Calculated properties

Bi2Hf3NiZr3 (P31m) was studied in r²SCAN, where its lattice constant a equals 7.808 Å and its cell parameter along the c axis equals 3.705 Å.

Within r²SCAN, Ca-site Sc (Sc_Ca) (11-fold site) in Ca3OSi (Imma) (doped with 4.17% scandium) is found to have a lattice constant a of 6.618 Å, a b of 9.308 Å, a cell parameter along the c axis of 6.657 Å, a ⟨dNN⟩ (dopant site, 2-fold coordination) of 2.166 Å and a relative change in mean atomic volume of -1.123 %.

Ag8Au3 (C2/m) was studied in r²SCAN, where its lattice constant a equals 9.184 Å, its b equals 4.115 Å, its cell parameter along the c axis equals 10.46 Å, its density equals 12.66 g cm⁻³, its ⟨dNN⟩ equals 2.896 Å and its conventional unit cell angle β equals 105.3 deg.

Within r²SCAN, Zn-site Al (Al_Zn) (site 1 of 2) in Ag6SrZn6 (C2/m) (1 of 12 replaced) is found to have a lattice constant a of 10.68 Å, a b of 9.280 Å, a cell parameter along the c axis of 5.165 Å, a ⟨dNN⟩ (dopant site, 10-fold coordination) of 2.773 Å and a relative change in mean atomic volume of 0.247 %.

Within r²SCAN+D3(BJ), Al substituting for Ti in ZrTiSe4 (P2/m) (1 in 4) is found to have a lattice constant a of 6.018 Å, a b of 3.683 Å, a cell parameter along the c axis of 6.371 Å, a ⟨dNN⟩ (dopant site, 6-fold coordination) of 2.576 Å and a relative change in mean atomic volume of -0.601 %.

Within r²SCAN, Ba3O4Pd (I4/mmm) is found to have a lattice constant a of 6.394 Å, a cell parameter along the c axis of 7.095 Å, a density of 6.668 g cm⁻³, a ⟨dNN⟩ of 2.306 Å and a Ba–neighbour distance averaged over the 4 closest atoms of 2.748 Å.

Within r²SCAN, Sc14Hf14Ir20Pd (R3) is found to have a lattice constant a of 12.02 Å and a cell parameter along the c axis of 22.40 Å.

Y2Cr2CSi2 (C2/m) was studied in r²SCAN, where its lattice constant a equals 10.54 Å, its b equals 3.724 Å and its cell parameter along the c axis equals 6.973 Å.

Al substituting for Pt in a sheet of PtSe2 (1 in 12) was studied in r²SCAN, where its lattice constant a equals 3.679 Å, its thickness t measured between outermost atomic centres equals 2.774 Å, its ⟨dNN⟩ (dopant site, 6-fold coordination) equals 2.560 Å and its areal strain based on area per atom equals -1.363 %.

In-site Sn (Sn_In) in Cu2InNi (P4/mmm) (1 of 8 replaced) was studied in r²SCAN, where its lattice constant a equals 3.702 Å, its cell parameter along the c axis equals 3.899 Å, its ⟨dNN⟩ (dopant site, 12-fold coordination) equals 2.659 Å and its relative change in mean atomic volume equals 0.096 %.

Mg2Pb5Se7 (P-1) was studied in r²SCAN, where its lattice constant a equals 4.198 Å, its b equals 7.349 Å and its cell parameter along the c axis equals 12.85 Å.

Ag-site Cd (Cd_Ag) in AgS2Y (P2/m) (1 of 8 replaced) was studied in GGA-PBEsol, where its lattice constant a equals 6.534 Å, its b equals 3.975 Å, its cell parameter along the c axis equals 6.858 Å, its ⟨dNN⟩ (dopant site, 5-fold coordination) equals 2.743 Å and its relative change in mean atomic volume equals -0.192 %.